We ran r2SCAN on Pt12ZnSb3 (P4/mmm) and found that its volume is 16.2 Å³/atom. We ran r2SCAN on Pt2Te (C2/m) and found that its volume is 19.3 Å³/atom. We ran r2SCAN+rVV10 on SrEr2Se4 (Pnma) and found that its volume is 26.8 Å³/atom. We ran r2SCAN on Ru2IrGa4 (I4/mmm) and found that its volume is 15.0 Å³/atom. When La6As2Te3S (C2/m) is calculated with r2SCAN+rVV10, the volume is 30.8 Å³/atom. We ran r2SCAN on Ca2Pd5Au4 (Fmmm) and found that its volume is 20.0 Å³/atom. When C20H14Br2O2 (P-1) is calculated with r2SCAN+rVV10, the volume is 10.6 Å³/atom. When PdPt3Zn (P21/m) is calculated with r2SCAN, the volume is 14.9 Å³/atom. When Ba6AgZn5 (Cmmm) is calculated with r2SCAN, the volume is 34.0 Å³/atom. We ran r2SCAN on MgAu6Zn12 (R-3) and found that its volume is 15.9 Å³/atom. When Li2HgO2 (I4/mmm) is calculated with r2SCAN, the volume is 11.6 Å³/atom. We ran r2SCAN on Cs2RaNb2O7 (C2/m) and found that its volume is 17.0 Å³/atom.